Calculated properties

Crystal, Space group, System, Theory, Density of states within about 0.4 eV of the Fermi level [states/eV per atom]
In8N3As5, No. 119, "substitutional Te impurity at the As site (TeAs) (site 2 of 2), site fraction 1/10", DFT-PBEsol, 0.140